DFT results

Q: What does r2SCAN+D3(BJ) give for ordered Mo0.25W0.75S1.75Te0.25 [P3m1]?
A: The electron effective mass is 0.42 m_e.